Simulation summary

Formula  Symmetry  System  Functional  Remark  Result
WTiC2  P31m, #157  (10-10)-oriented surface, 5.9 Å thick film  PBEsol  -  N(E) within ~0.2 eV of EF 0.681 states/eV per atom
TaNbW2  Fm-3m, #225  -  r²SCAN  -  N(E) within ~0.2 eV of EF 0.704 states/eV per atom; average electron speed at the Fermi level 6.953 10⁵ m/s
Ca3In3Sn2  Cmcm, #63  (1 1 0)-oriented surface, 8.7 Å thick film  r²SCAN+D3(BJ)  -  N(E) within ~0.2 eV of EF 0.614 states/eV per atom
TiMo2NbC4  C2/m, #12  -  r²SCAN+SOC  -  N(E) within ~0.2 eV of EF 0.252 states/eV per atom
Nb2CP MAX phase  -  (11-20)-oriented surface, 4.9 Å thick film  r²SCAN  -  N(E) within ~0.2 eV of EF 0.484 states/eV per atom
Y3C  Immm  -  HSE06  -  N(E) within ~0.2 eV of EF 0.879 states/eV per atom; average electron speed at the Fermi level 2.345 10⁵ m/s
Zr4CoPd  P4/mcc, #124  (1 0 1)-oriented surface, 8.3 Å thick film  r²SCAN+rVV10  -  N(E) within ~0.2 eV of EF 1.043 states/eV per atom
BaAg2BSe4  I-42m  -  LDA  -  N(E) within ~0.2 eV of EF 0.422 states/eV per atom
Ir3B2  Fdd2, #43  -  LDA  -  N(E) within ~0.2 eV of EF 0.591 states/eV per atom
Au3Ge2  P-1, #2  (1 0 0)-oriented surface, 9.8 Å thick film  BEEF-vdW  -  N(E) within ~0.2 eV of EF 0.397 states/eV per atom
Ta3W2Mo3  Immm, #71  (0 1 0)-oriented surface, 9.0 Å thick film  r²SCAN+SOC  doubtful  N(E) within ~0.2 eV of EF 0.576 states/eV per atom
LaNiSiN  P4/nmm, #129  -  r²SCAN+rVV10  -  N(E) within ~0.2 eV of EF 0.464 states/eV per atom
Ba2SrAg  Pnma, #62  (1 0 0)-oriented surface, 4.2 Å thick film  r²SCAN  -  N(E) within ~0.2 eV of EF 1.144 states/eV per atom
HfMn4P2  P42/mnm, #136  (0 0 1)-oriented surface, 9.0 Å thick film  r²SCAN  -  N(E) within ~0.2 eV of EF 0.736 states/eV per atom
CaPd2PAs  I4mm, #107  -  WC  -  N(E) within ~0.2 eV of EF 0.376 states/eV per atom
Mg3La3Pd2In  P-62m, #189  (10-10)-oriented surface, 13.0 Å thick film  r²SCAN+SOC  -  N(E) within ~0.2 eV of EF 0.803 states/eV per atom
PdNb2S2Se4  C2/m, #12  -  optB88-vdW  -  N(E) within ~0.2 eV of EF 0.193 states/eV per atom
Hf2Rh6C  Fm-3m  (111) surface, 18.3 Å film  PBEsol  -  N(E) within ~0.2 eV of EF 0.819 states/eV per atom
SrNiGa3  I4mm, #107  -  v2-sregTM  -  N(E) within ~0.2 eV of EF 0.503 states/eV per atom
Ti2TaBi  P4/mmm, #123  -  SCAN+rVV10  -  N(E) within ~0.2 eV of EF 0.792 states/eV per atom; average electron speed at the Fermi level 3.313 10⁵ m/s
TiNbNi2Zn2  -  (10-10) thin film, slab thickness of about 15 Å  r²SCAN  -  N(E) within ~0.2 eV of EF 0.683 states/eV per atom
TaW6  R-3, #148  (10-10)-oriented surface, 10.3 Å thick film  r²SCAN+rVV10  -  N(E) within ~0.2 eV of EF 0.637 states/eV per atom
LaIr2B2C  I4/mmm, #139  -  r²SCAN-L  -  N(E) within ~0.2 eV of EF 0.404 states/eV per atom
Sc3AgIn2  P4/mmm, #123  -  HSE06  -  N(E) within ~0.2 eV of EF 0.478 states/eV per atom